First-principles data

compound & symmetry & system & functional & remark & top optical phonon [cm⁻¹] \\
\hline
Ba3HfTi2O9 & Pmm2 & - & SevenNet-0 (machine-learned potential) & without LO-TO splitting & 697 \\
Pt2Al3 & P-3m1 & -1.6% biaxial strain in the (0001) plane & MEAM (force field) & without LO-TO splitting & 440 \\
SrHF & F-43m & - & PET-OMat-S (machine-learned potential) & without LO-TO splitting & 775 \\
hcp Ag & P63/mmc & -1.2% biaxial strain in the (10-10) plane & GGA-PBEsol & without LO-TO splitting & 187 \\
MgZnO2 & Pmc21 & +1.6% uniaxial strain along [100], other dimensions held & GGA-PBEsol & without LO-TO splitting & 535 \\
Pd2Na & P63/mmc & - & PET-MAD-S 1.6 (machine-learned potential) & without LO-TO splitting & 283 \\
PbFI & - & two-dimensional (2D) nanosheet, +1.5% biaxial strain in its plane & SevenNet-l3i5 (machine-learned potential) & without LO-TO splitting & 249 \\
MgCd & Pm-3m & - & MACE-MPA-0 (machine-learned potential) & without LO-TO splitting & 161 \\
Zr3Ti4N7 & Immm & - & PET-OMat-S (machine-learned potential) & without LO-TO splitting & 542 \\
YSc4N5 & I4/m & +1% biaxial strain in the (110) plane & GGA-PBEsol & without LO-TO splitting & 564 \\
TaRu & P4/mmm & - & GGA-PBE & without LO-TO splitting & 147 \\
Al2PSb & P3m1 & - & PET-MAD-S 1.6+D3(BJ) (machine-learned potential) & without LO-TO splitting & 412 \\